Formula; Symmetry; Theory; Remark; K/μ; Longitudinal wave speed cL [km s⁻¹]; vt [km s⁻¹]; Average sound velocity [km s⁻¹]; ΘD [K]; κL,min [W/(m·K)]
SrZn3(CO3)4; R32; DFT (r2SCAN); -; 4.19; 6.11; 2.60; 2.94; 399; 1.3
Au1 Pd2 Sr1; R-3m; DFT (r2SCAN); metallic, and in good metals electrons carry most of the heat; 2.70; 3.84; 1.91; 2.15; 235; 0.58
As1 Li3; P6_3/mmc; DFT (r2SCAN); -; 1.14; 5.67; 3.61; 3.97; 469; 1.1
Sc2ZrPd4Si4; Immm; DFT (r2SCAN); metallic, and in good metals electrons carry most of the heat; 1.88; 6.27; 3.50; 3.89; 460; 1.2
BaMnF6; R-3m; r²SCAN+U; -; 2.20; 4.55; 2.42; 2.71; 336; 0.91
Bi1 Pd2 Ti1; P4/mmm; DFT (r2SCAN); metallic, and in good metals electrons carry most of the heat; 4.38; 3.82; 1.60; 1.81; 204; 0.56
La2 Pd1 Zn5; Cmcm; DFT (r2SCAN); metallic, and in good metals electrons carry most of the heat; 3.31; 3.79; 1.76; 1.98; 216; 0.55
Co1 F6 Pt1; R-3; r²SCAN+U; -; 1.57; 3.55; 2.08; 2.31; 297; 0.80